ωB97M-V//ωB97X-D3(BJ) gives the reaction HfFCl⁺(g) → HfCl(g) + F⁺(g) (remark: not checked against measurements) a dissociation energy at 0 K of 16.59 eV.
HSE06-D3(BJ)//r2SCAN+rVV10 gives the reaction O-H* + ZrCp(NMe2)3 → O-Zr(C5H5)(NMe2)2* + HNMe2 (first ligand exchange) on hydroxylated α-Al2O3(0001), with 15.3 bridging OH per nm² (1.37 nm² cell) (remark: not checked against measurements) an adsorption energy before reaction (negative if bound) of -1.16 eV, a reaction energy (from the separated reactants to the separated products) of -0.91 eV, a reaction energy (from the separated reactants to the separated products, at the best site found) of -1.55 eV and a reaction energy (from the separated reactants to the adsorbed products, before desorption) of -0.37 eV.
RPBE//rev-vdW-DF2 gives *CH₃N → *CH₂N + *H over Mo(321) an activation barrier from the adsorbed reactant of 0.62 eV.
r2SCAN meta-GGA gives wurtzite AlN with Cr on 41.7% of the cation sites (stress-free, one quasi-random Al28Cr20N48 cell, uniform polarization reversal through the layered hexagonal structure) (remark: not checked against measurements; an electronic state is unsure; a structure has almost no gap, so the k-mesh may be too coarse) a switching barrier of 26.8 meV per formula unit and an energy of the reversed state relative to the start, with the dopants left in place of -3.1 meV per formula unit.
scalar-relativistic r2SCAN gives the silicon–xenon neutral-atom pair in isolation (lowest-energy electronic solution found) an energy of the next electron configuration found above the lowest (0.25 Å apart) of 0.35 eV, an energy of the next electron configuration found above the lowest (0.3 Å apart) of 0.14 eV, an energy of the next electron configuration found above the lowest (0.35 Å apart) of 0.50 eV, an energy of the next electron configuration found above the lowest (0.4 Å apart) of 0.61 eV, an energy of the next electron configuration found above the lowest (0.45 Å apart) of 0.02 eV and an energy of the next electron configuration found above the lowest (0.5 Å apart) of 0.98 eV.
HSE06 hybrid DFT predicts that In at a substitutional site neighboring a monovacancy (In(Si)–v(Si)) in silicon (charge 0, spin 1/2, about C2h symmetry, nucleus: Si with 3 Si at 2.34 to 2.39 Å and 1 In at 2.86 Å, 3.81 Å from the atom with the most spin, mean of 4 alike) (remark: sensitive to the k-mesh; rough, as it's sensitive to the k-mesh; the isotropic part lacks core polarization) has an isotropic ²⁹Si hyperfine coupling a of -44.4 MHz and an axial ²⁹Si hyperfine coupling b (A∥ = a + 2b) of -6.42 MHz.
scalar-relativistic LDA predicts that the chromium–iodine neutral-atom pair in isolation (lowest-lying state found, central collision (b = 0), energy in the centre-of-mass frame) (remark: not checked against measurements) has a distance of closest approach (at 1 eV) of 1.871 Å, a distance of closest approach (at 3 eV) of 1.794 Å, a distance of closest approach (at 10 eV) of 1.629 Å, a distance of closest approach (at 30 eV) of 1.406 Å, a distance of closest approach (at 100 eV) of 1.122 Å and a distance of closest approach (at 300 eV) of 0.865 Å.
r2SCAN-D4//PBE0-D3(BJ) predicts that the gas-phase reaction SiCl3OCH(CH2N(CH3)2)(CH3) → CH3CHCHN(CH3)CH3 + SiCl3OH (remark: the same calculation in ωB97M-V missed its lab check on main-group barriers) has an activation enthalpy at 298 K (one step) of 209.4 kJ/mol.
DD-PBE0 on HSE06 geometries predicts that In-site Sn neighboring a Zn vacancy defect (Sn(In)–v(Zn)) in monoclinic IGZO (space group P2/m, monoclinic) (Ga and Zn ordered in rows, charge 0, spin 1/2, on the In site with 6 O at a mean 2.19 Å, about C1 symmetry, nucleus: Ga with 5 O at 1.86 to 2.17 Å, 1.89 Å from the atom with the most spin) (remark: this charge is never the stable one) has a quadrupole coupling eQVzz/h of ⁶⁹Ga of -14.5 MHz and a net spin on the atom (in its Voronoi cell) of -0.009 electrons.
r2SCAN on HSE06 geometries gives Si-site Al neighboring the Cu interstitial (Al(Si)–Cuᵢ) in alpha-quartz silica (space group P3₂21, trigonal) (charge +1, spin 1/2, about C1 symmetry, nucleus: Si with 4 O at 1.59 to 1.64 Å, 2.8 Å from the atom with the most spin) a net spin on the atom (in its Voronoi cell) of 0.001 electrons.
r2SCAN meta-GGA predicts that extra O atom at an interstitial site near the amorphous Al₂O₃/amorphous InGaZnO₄ interface (5.3 Å into the amorphous InGaZnO4 from interface 2, bonded to 1 Ga + 1 O + 1 Zn at charge +2, bonded to 1 Ga + 2 In at charge -2) (remark: one site in one model; shallow levels aren't counted; its depth differs with its charge) has a stable charge with the Fermi level at the VBM of amorphous InGaZnO4 of 1 e and a stable charge with the Fermi level at the CBM of amorphous InGaZnO4 of -2 e.
r2SCAN+rVV10 predicts that an La_Hf + V_O complex at the (100)-plane 180° domain wall in Pca2₁ orthorhombic Hf₀.₅Zr₀.₅O₂ (with the tetragonal pattern reversed and the polar layers in register, cations ordered in planes that alternate along c, charge +1, defect at (0, 0, 0) and (-0.25, -0.25, -0.25) of the non-polar parent's cell, 3-fold O site, one defect per 51 Å² of wall, wall moving with oxygen crossing the cation plane) (remark: not checked against measurements) has a barrier for the same area of wall without the defect of 0.112 eV.
PBE0-D3(BJ) predicts that the gas-phase reaction ZnMe(OEt) → ZnHMe + MeCHO (remark: not checked against measurements) has an activation enthalpy at 298 K (one step) of 138.3 kJ/mol and an activation entropy at 298 K and 1 bar (one step) of -6 J/(mol K).
GGA-PBEsol gives polar orthorhombic (Pca21) Hf0.5Zr0.5O2 with Y on 6.25% of the cation sites, Ti on 3.12% of the cation sites and compensating vacancies on 1.56% of the O sites (stress-free, one quasi-random Zr15Hf14Y2TiO63 cell, uniform polarization reversal through the tetragonal structure) (remark: not checked against measurements) a switching barrier of 32.7 meV per formula unit, an energy of the reversed state relative to the start, with the dopants left in place of 2.4 meV per formula unit and a spontaneous polarization (half the charge switched along c) of 49.2 μC/cm².
HSE06 ΔSCF on r2SCAN geometries gives the H interstitial (Hᵢ) in bixbyite scandium oxide (charge +1, atom: Sc with 6 O at 2.01 to 2.43 Å, 3.4 Å from the defect) (remark: such values missed their lab check, which had only other elements) a core-level Sc 2p binding-energy shift (relative to the same site in the perfect crystal) of 0.49 eV and a core-level Sc 2p binding-energy shift (relative to the mean over Sc's sites in the perfect crystal) of 0.46 eV.
scalar-relativistic r2SCAN gives the hydrogen–tantalum neutral-atom pair in isolation (lowest electronic state found, relative to the separated-atom limit) (remark: not checked against measurements) an interaction energy (0.07 Å apart) of 7999.0 eV, an interaction energy (0.1 Å apart) of 4560.4 eV, an interaction energy (0.125 Å apart) of 3128.2 eV, an interaction energy (0.15 Å apart) of 2247.4 eV, an interaction energy (0.2 Å apart) of 1254.0 eV and an interaction energy (0.25 Å apart) of 758.3 eV.
GGA-PBEsol predicts that the Si adatom on the Os/Si-terminated (110) surface of CsCl-type OsSi (ideal bulk-truncated surface) (remark: not checked against measurements; this ideal face wouldn't be stable in equilibrium) has an effective formation energy (against the bulk, stoichiometric crystal at 300 °C) of 0.30 eV.
HSE06 on r2SCAN+rVV10 geometries gives c-CeO₂(100) (fluorite, Fm-3m, free-standing slab, 6 cation layers) (with 3 adsorbed H₂O per face in a 29 Å² surface unit cell) (remark: not checked against measurements) an energy relative to the bulk cubic (fluorite, Fm-3m) phase and free H2O at 0 K of -53.9 meV per cation.
HSE06 hybrid DFT predicts that Ta-site Pb (Pb(Ta)) in B-tantalum pentoxide (space group C2/c, monoclinic) (chemical potentials referenced to the elemental phases) (remark: a hybrid suits this metal reservoir poorly; not checked against measurements) has a formation energy with Fermi level in mid gap of 8.55 eV, a most stable charge with Fermi level in mid gap of -1 e, a formation energy with Fermi level at valence band top (charge +1) of 9.30 eV, a formation energy with Fermi level at valence band top (charge 0) of 9.98 eV, a formation energy with Fermi level at valence band top (charge -1) of 10.94 eV and a formation energy with Fermi level at valence band top (charge -3) of 17.68 eV.
CCSD(T)//ωB97X-D3(BJ) predicts that H⁻ formation from gaseous GeH(NH₂)₂ by electron-induced ion-pair dissociation, leaving Ge(NH₂)₂⁺ (remark: not checked against measurements) has a thermochemical threshold energy at 0 K of 9.17 eV.
HSE06 (partly with r2SCAN force constants) + T-matrix and Boltzmann transport predicts that N-site O (O(N)) in indium nitride (defects of charge +1 at 1×10²⁰ cm⁻³, no scattering by free electrons or holes, mean over crystal directions) (remark: the same calculation in r2SCAN missed its lab check on dopants that give free carriers; the defect's scattering is probably a little low) has a reduction of the lattice thermal conductivity at 300 K of 20 % and an added thermal resistivity at 300 K of 1.9 m K/kW.
ωB97M-V//PBE0-D3(BJ) gives the gas-phase reaction Ge(NEt2)4 + H2S → Ge(NEt2)3(SH) + HNEt2 (remark: not checked against measurements; a lower saddle may have been missed; the barrier from the reactants' complex may be much higher) an activation enthalpy at 298 K (one step, from separated reactants) of 103.5 kJ/mol, a Gibbs energy of activation at 298 K and 1 bar (one step, from separated reactants) of 158 kJ/mol, a Gibbs energy of activation at 500 K and 1 bar (one step, from separated reactants) of 193 kJ/mol and a Gibbs energy of activation at 700 K and 1 bar (one step, from separated reactants) of 228 kJ/mol.
CCSD(T)//ωB97X-D3(BJ) gives gas-phase ligand exchange between GaF₃ and BH₃ to form GaHF₂ and BH₂F (remark: not checked against measurements) a reaction enthalpy at 298 K of -92.4 kJ/mol.
r2SCAN+rVV10 predicts that O₂ on unpassivated, bare Ni(111) (molecular adsorption, coverage 1.20 nm⁻²) (remark: this method missed its lab check; at best metastable, as a reacted form is lower in r2SCAN+rVV10) has an adsorption energy (negative if bound) of -1.77 eV.